tetragonal (P42/nmc) Hf0.5Zr0.5O2 with Mg on 6.25% of the cation sites and compensating vacancies on 3.12% of the O sites, stress-free, one quasi-random Hf15Zr15Mg2O62 cell
functional: r²SCAN+rVV10
remark: this method missed its lab check
ΔE relative to the polar Pca2_1 phase: 4.8 meV per formula unit

non-polar orthorhombic (Pbcn) Hf0.5Zr0.5O2 with Nb on 6.25% of the cation sites and N on 3.12% of the anion sites, stress-free, one quasi-random Hf15Zr15Nb2O62N2 cell
functional: r²SCAN+rVV10
remark: not checked against measurements
ΔE relative to the polar Pca2_1 phase: 74.8 meV per formula unit

tetragonal Hf$_{0.5}$Zr$_{0.5}$O$_2$ in P42/nmc with Sc at 6.25% of the cation sites, compensating O vacancies at 1.56% and non-compensating O vacancies at 3.12% of the O sites, fully relaxed Hf$_{15}$Zr$_{15}$Sc$_2$O$_{61}$ supercell, one special quasi-random structure
functional: r²SCAN
remark: the same calculation in r2SCAN+rVV10 missed its lab check
ΔE relative to the polar Pca2_1 phase: 21.3 meV per formula unit

t-phase (P42/nmc) ZrO$_2$ with La and Y dopants on 3.12% and 3.12% of the cation sites and compensating vacancies on 1.56% of the O sublattice, fully relaxed Zr$_{30}$LaYO$_{63}$ supercell, one special quasi-random structure
functional: LDA
remark: the same calculation in r2SCAN+rVV10 missed its lab check
ΔE relative to the polar Pca2_1 phase: -14.6 meV per formula unit

antipolar Pbca polymorph of ZrO$_2$ co-substituted with aluminum (12.5% of metal sites) and silicon (6.25% of metal sites) and compensated by oxygen vacancies (3.12% of oxygen sites), fully relaxed Zr$_{26}$Al$_4$Si$_2$O$_{62}$ supercell, one special quasi-random structure
functional: GGA-PBEsol
remark: not checked against measurements; the polar phase is strongly distorted
ΔE relative to the polar Pca2_1 phase: -37.0 meV per formula unit

monoclinic HfO$_2$ of space group P21/c doped with Al (12.5% of cation sites) and Ti (6.25% of cation sites), compensated by vacancies on 3.12% of O sites, fully relaxed Hf$_{26}$Al$_4$Ti$_2$O$_{62}$ supercell, one special quasi-random structure
functional: HSE06 on r²SCAN+rVV10 geometries
remark: not checked against measurements; the polar phase is strongly distorted
ΔE relative to the polar Pca2_1 phase: -79.8 meV per formula unit

non-polar orthorhombic (Pbcn) HfO2 with La on 3.12% of the cation sites, Sc on 3.12% of the cation sites and compensating vacancies on 1.56% of the O sites, stress-free, one quasi-random Hf30LaScO63 cell
functional: HSE06 on r²SCAN+rVV10 geometries
remark: not checked against measurements
ΔE relative to the polar Pca2_1 phase: 13.3 meV per formula unit

(Al, V) co-doped monoclinic ZrO$_2$ (P21/c) with 9.38% Al and 9.38% V on the cation sites, fully relaxed Zr$_{26}$Al$_3$V$_3$O$_{64}$ supercell, one special quasi-random structure
functional: HSE06 on r²SCAN+rVV10 geometries
remark: not checked against measurements; the polar phase is strongly distorted
ΔE relative to the polar Pca2_1 phase: -65.5 meV per formula unit

ZrO$_2$:La,F (P21/c monoclinic) with 3.12% cation-site La and 1.56% anion-site F, fully relaxed Zr$_{31}$LaO$_{63}$F supercell, one special quasi-random structure
functional: GGA-PBEsol
remark: not checked against measurements
ΔE relative to the polar Pca2_1 phase: -44.9 meV per formula unit

non-polar orthorhombic (Pbcn) HfO2 with Ca on 3.12% of the cation sites, compensating vacancies on 1.56% of the O sites and uncompensated vacancies on 1.56% of the O sites, fully relaxed Hf$_{31}$CaO$_{62}$ supercell, one special quasi-random structure
functional: r²SCAN
remark: not checked against measurements
ΔE relative to the polar Pca2_1 phase: 49.8 meV per formula unit

t-phase (P42/nmc) HfO$_2$ with La and Ce dopants on 6.25% and 3.12% of the cation sites and compensating vacancies on 1.56% of the O sublattice, fully relaxed Hf$_{29}$La$_2$CeO$_{63}$ supercell, one special quasi-random structure
functional: HSE06 on r²SCAN+rVV10 geometries
remark: the same calculation in r2SCAN+rVV10 missed its lab check; the tetragonal cell is distorted, and is tetragonal only on average
ΔE relative to the polar Pca2_1 phase: 8.4 meV per formula unit

non-polar orthorhombic (Pbcn) Hf0.5Zr0.5O2 with Lu on 12.5% of the cation sites and Nb on 12.5% of the cation sites, stress-free, one quasi-random Hf12Zr12Lu4Nb4O64 cell
functional: r²SCAN+rVV10
remark: not checked against measurements
ΔE relative to the polar Pca2_1 phase: 68.3 meV per formula unit

ZrO$_2$ in the antipolar Pbca phase with Ge substituting on 6.25% of cation sites and uncompensated V_O on 3.12% of O sites, fully relaxed Zr$_{30}$Ge$_2$O$_{62}$ supercell, one special quasi-random structure
functional: HSE06 on r²SCAN+rVV10 geometries
remark: not checked against measurements
ΔE relative to the polar Pca2_1 phase: 1.7 meV per formula unit

t-phase (P42/nmc) Hf$_{0.5}$Zr$_{0.5}$O$_2$ with Gd and Ge dopants on 12.5% and 6.25% of the cation sites and compensating vacancies on 3.12% of the O sublattice, fully relaxed Hf$_{13}$Zr$_{13}$Gd$_4$Ge$_2$O$_{62}$ supercell, one special quasi-random structure
functional: r²SCAN+rVV10
remark: this method missed its lab check
ΔE relative to the polar Pca2_1 phase: -40.9 meV per formula unit

(Y, Ta) co-doped monoclinic Hf$_{0.5}$Zr$_{0.5}$O$_2$ (P21/c) with 12.5% Y and 12.5% Ta on the cation sites, fully relaxed Hf$_{12}$Zr$_{12}$Y$_4$Ta$_4$O$_{64}$ supercell, one special quasi-random structure
functional: LDA
remark: not checked against measurements
ΔE relative to the polar Pca2_1 phase: -28.2 meV per formula unit

Be:Hf$_{0.5}$Zr$_{0.5}$O$_2$ in the non-polar Pbcn phase, with Be on 3.12% of cation sites and compensating V_O on 1.56% of O sites, fully relaxed Zr$_{16}$Hf$_{15}$BeO$_{63}$ supercell, one special quasi-random structure
functional: GGA-PBEsol
remark: not checked against measurements
ΔE relative to the polar Pca2_1 phase: 85.1 meV per formula unit

antipolar orthorhombic (Pbca) ZrO$_2$ with Y on 6.25% of cation sites, compensating vacancies on 1.56% and uncompensated vacancies on 1.56% of O sites, fully relaxed Zr$_{30}$Y$_2$O$_{62}$ supercell, one special quasi-random structure
functional: GGA-PBEsol
remark: not checked against measurements
ΔE relative to the polar Pca2_1 phase: -6.6 meV per formula unit

tetragonal (P42/nmc) Hf0.5Zr0.5O2 with Al on 12.5% of the cation sites and F on 6.25% of the anion sites, stress-free, one quasi-random Hf14Zr14Al4O60F4 cell
functional: LDA
remark: the same calculation in r2SCAN+rVV10 missed its lab check; a more distorted form of the stress-free polar phase is lower; the tetragonal cell is distorted, and is tetragonal only on average
ΔE relative to the polar Pca2_1 phase: -28.7 meV per formula unit

antipolar orthorhombic (Pbca) HfO$_2$ doped with 6.25 cat.% Sm, charge-compensated by oxygen vacancies on 1.56% of the O sites, fully relaxed Hf$_{30}$Sm$_2$O$_{63}$ supercell, one special quasi-random structure
functional: GGA-PBEsol
remark: not checked against measurements
ΔE relative to the polar Pca2_1 phase: -10.9 meV per formula unit

m-ZrO$_2$ (P21/c) with 12.5 cat.% Ce filling consecutive cation layers one by one along the polar phase's a axis, Zr$_{28}$Ce$_4$O$_{64}$ periodic cell, no epitaxial constraint, relaxed lattice
functional: HSE06 on r²SCAN+rVV10 geometries
remark: not checked against measurements
ΔE relative to the polar Pca2_1 phase: -44.1 meV per formula unit

tetragonal (P42/nmc) ZrO2 with Ga on 6.25% of the cation sites, Sc on 6.25% of the cation sites and compensating vacancies on 3.12% of the O sites, stress-free, one quasi-random Zr28Ga2Sc2O62 cell
functional: r²SCAN
remark: the same calculation in r2SCAN+rVV10 missed its lab check; the polar phase is strongly distorted
ΔE relative to the polar Pca2_1 phase: -23.0 meV per formula unit

non-polar orthorhombic (Pbcn) Hf0.5Zr0.5O2 with Ga on 6.25% of the cation sites and F on 3.12% of the anion sites, stress-free, one quasi-random Hf15Zr15Ga2O62F2 cell
functional: r²SCAN+rVV10
remark: not checked against measurements
ΔE relative to the polar Pca2_1 phase: 71.3 meV per formula unit

t-phase (P42/nmc) HfO$_2$ containing 12.5 at.% Al on a cation basis and compensating V_O on 3.12% of the O sites, with Al successively filling adjacent cation planes parallel to (001) of the polar phase, Hf$_{28}$Al$_4$O$_{62}$ periodic cell, no epitaxial constraint, relaxed lattice
functional: r²SCAN+rVV10
remark: this method missed its lab check; the tetragonal cell is distorted, and is tetragonal only on average
ΔE relative to the polar Pca2_1 phase: 5.2 meV per formula unit

antipolar orthorhombic (Pbca) HfO$_2$ doped with 3.12 cat.% Cd, charge-compensated by oxygen vacancies on 1.56% of the O sites, fully relaxed Hf$_{31}$CdO$_{63}$ supercell, one special quasi-random structure
functional: r²SCAN+rVV10
remark: not checked against measurements
ΔE relative to the polar Pca2_1 phase: -17.8 meV per formula unit

Sb-doped tetragonal (P42/nmc) ZrO$_2$ with Sb on 6.25% of cation sites and compensating vacancies on 1.56% of O sites, fully relaxed Zr$_{30}$Sb$_2$O$_{63}$ supercell, one special quasi-random structure
functional: GGA-PBEsol
remark: the same calculation in r2SCAN+rVV10 missed its lab check
ΔE relative to the polar Pca2_1 phase: 5.1 meV per formula unit

non-polar orthorhombic (Pbcn) Hf0.5Zr0.5O2 with Sc on 6.25% of the cation sites and Ta on 6.25% of the cation sites, stress-free, one quasi-random Hf14Zr14Sc2Ta2O64 cell
functional: LDA
remark: not checked against measurements
ΔE relative to the polar Pca2_1 phase: 129.3 meV per formula unit

antipolar orthorhombic Pbca HfO$_2$ with a tin cation fraction of 3.12%, fully relaxed Hf$_{31}$SnO$_{64}$ supercell, one special quasi-random structure
functional: r²SCAN
remark: not checked against measurements
ΔE relative to the polar Pca2_1 phase: -15.1 meV per formula unit

P21/c monoclinic phase of HfO$_2$ with Zn dopants at 9.38% of cation sites and charge-neutralizing O vacancies at 4.69% of sites, fully relaxed Hf$_{29}$Zn$_3$O$_{61}$ supercell, one special quasi-random structure
functional: r²SCAN
remark: not checked against measurements
ΔE relative to the polar Pca2_1 phase: -46.1 meV per formula unit

antipolar orthorhombic (Pbca) ZrO$_2$ doped with 18.8 cat.% Gd, charge-compensated by oxygen vacancies on 4.69% of the O sites, fully relaxed Zr$_{26}$Gd$_6$O$_{61}$ supercell, one special quasi-random structure
functional: HSE06 on r²SCAN+rVV10 geometries
remark: not checked against measurements; the polar phase is strongly distorted; a more distorted form of the stress-free polar phase is lower; the antipolar phase is strongly distorted; a more distorted form of the stress-free antipolar phase is lower
ΔE relative to the polar Pca2_1 phase: -11.3 meV per formula unit

monoclinic ZrO$_2$ of space group P21/c doped with La (3.12% of cation sites) and Ga (3.12% of cation sites), compensated by vacancies on 1.56% of O sites, fully relaxed Zr$_{30}$LaGaO$_{63}$ supercell, one special quasi-random structure
functional: r²SCAN
remark: not checked against measurements
ΔE relative to the polar Pca2_1 phase: -33.3 meV per formula unit

Mg-doped tetragonal (P42/nmc) HfO$_2$ with Mg on 9.38% of cation sites and compensating vacancies on 4.69% of O sites, fully relaxed Hf$_{29}$Mg$_3$O$_{61}$ supercell, one special quasi-random structure
functional: r²SCAN
remark: the same calculation in r2SCAN+rVV10 missed its lab check; the tetragonal cell is distorted, and is tetragonal only on average; nearer to cubic than to tetragonal
ΔE relative to the polar Pca2_1 phase: -21.5 meV per formula unit

P42/nmc HfO$_2$ containing 6.25 cation% Si and non-compensating O vacancies on 3.12% of the O sublattice, fully relaxed Hf$_{30}$Si$_2$O$_{62}$ supercell, one special quasi-random structure
functional: r²SCAN+rVV10
remark: this method missed its lab check
ΔE relative to the polar Pca2_1 phase: 6.0 meV per formula unit